When Cs2HgBiF6 (cesium mercury bismuth fluoride) in Fm-3m, cubic is calculated with PET-MAD-S 1.6 (machine-learned potential), the cell volume per atom is 22.4 Å^3/atom.
When Hf3W5N8 in Pmm2 is calculated with DFT (LDA), the DOS within ~0.4 eV of EF is 0.263 states/eV per atom.
When Li4AgF5 in C2/m (+1.5% biaxial strain in the (001) plane) is calculated with HSE06@PBE, the calculated band gap Eg is 4.75 eV.
When Hg3Se2 (mercury selenide) in P-421m, tetragonal is calculated with PET-MAD-S 1.6 (machine-learned potential) (remark: without LO-TO splitting), the highest phonon wavenumber at q = 0 (without LO–TO splitting) is 223 cm^-1.
When SSe3W2 in P3m1, trigonal is calculated with DFT (LDA), the cell volume per atom is 18.8 Å^3/atom.
When Li2PdH4 (lithium palladium hydride) in I4/mmm, tetragonal is calculated with DFT (PBEsol), the static εr is 9.2.
We ran DFT (PBEsol) on CrAl2B2 (chromium aluminum boride) in Imm2, orthorhombic and found that its length of lattice vector a is 3.057 Å, its unit-cell parameter b is 7.262 Å, its unit-cell edge length c is 5.144 Å, its mass per unit volume is 3.710 g cm⁻³ and its average distance from each atom to its closest neighbor is 1.962 Å.
When Ga4Cl7 in R-3m (at 6 GPa) is calculated with HSE06@PBE, the calculated smallest direct gap is 3.956 eV.
When tantalum phosphide in P-62m, hexagonal is calculated with DFT (PBE), the cell volume per atom is 18.1 Å^3/atom.
When a free-standing 2D crystal of zirconium disulfide (-1.5% biaxial strain in its plane) is calculated with SevenNet-l3i5 (machine-learned potential), the strain energy is 4.960 meV per atom and the avg. in-plane σ2D (tension > 0) is -1.387 N/m.
When zinc-blende SiGe in F-43m (+0.5% biaxial strain in the (001) plane) is calculated with MACE-MPA-0 (machine-learned potential), the cell volume per atom is 21.8 Å^3/atom.
We ran PET-OMAD-S (machine-learned potential) on Ta2NbC3 in Immm and found that its wavenumber of the lowest-lying optical phonon at the Brillouin zone centre (negative if imaginary) is 91.06 cm^-1.